Calculated properties

Ti₁₀PtSb₅ (space group I422), neutral Ti on the Sb site (TiSb) (next to 2 Pt and 8 Ti), 32-atom cell, from the pure elements / HSE06 (remark: doubtful: it includes the strain energy of another functional's geometry) / ΔE_f 1.07 eV
Mg5MnS6 (space group C2/m), Bi substituting for Mn, 1 in 4 / PBEsol+DMFT / largest long-lived d-shell local moment in the paramagnetic state 4.815 μB / max. d-shell μ_inst 4.835 μB
zinc telluride (space group P6₄22), Ge atom occupying a Zn lattice site (GeZn), 1 in 12 / HSE06 / theoretical largest energy gap near the Fermi level 1.177 eV / theoretical energy gap between occupied and unoccupied states 1.177 eV [experimental value: undoped ZnTe (F-43m): band gap 2.26 eV (298 K)]
Fe4Ni (space group R-3m), (10-11) surface, 4.2 Å film / r2SCAN+rVV10 / work function 4.44 eV